Computed values

amorphous InGaZnO4 quenched at 270 K/ps, Ga atom (bonded to 5 O at 1.90 to 2.10 Å), quenched, defect-free, sample ID 6 by LAK on r2SCAN geometries (remark: such values missed their lab check; a learned potential made the glass) -> quadrupole interaction constant C_Q of the ⁷¹Ga nucleus -15.6 MHz